First-principles data

Calculations on the 151Eu Mössbauer parameters of Eu2CuO4 (space group I4/mmm) with r²SCAN yield an isomer shift against EuF3 (Eu) of 1.5 mm/s.
With r2SCAN+rVV10, we obtain for In2NbCl4F2 (space group C2/m) an electrons per atom (filled shells, In 5s) of 1.9, a band centre from the valence band top (filled shells, In 5s) of -2.93 eV, an electrons per atom (filled shells, In 5p) of 0.5, a band centre from the valence band top (filled shells, In 5p) of -4.44 eV, an electrons per atom (filled shells, Nb 4d) of 2.9 and a band centre from the valence band top (filled shells, Nb 4d) of -4.52 eV.